Computed values

Formula, Symmetry, Functional, Result
Tl2Np2O7, C2/m, DFT-r2SCAN, average electron effective mass 3.20 m_0
C₁₃H₁₈O₆, "C2, #5", r2SCAN with spin–orbit coupling, hole-band spin splitting 0.00 meV; conduction-band spin splitting 0.00 meV
BaCuIn, "Pnma, #62", DFT-r2SCAN, mean atomic volume 26.9 A^3/atom
GaBi₃, "Pm3̄m, #221", r2SCAN+rVV10, elastic tensor component C11 57.2 GPa; elastic tensor component C12 51.4 GPa; elastic tensor component C44 19.4 GPa
Rb₃Na₂Cl₃F₂, "I4/mmm, #139", r2SCAN+rVV10, mean atomic volume 25.6 A^3/atom
Sc4Ru2CuAl, R-3m, DFT-r2SCAN, average Bader volume of Sc 10.8 Å³; average Bader volume of Ru 27.1 Å³; average Bader volume of Cu 19.5 Å³; average Bader volume of Al 20.0 Å³
Cs4PbO3, P21, r2SCAN+rVV10, average electron effective mass 2.80 m_0
lanthanum trifluoride, "Pnma, #62", DFT-r2SCAN, energy offset between the first and second valence bands 0.00 eV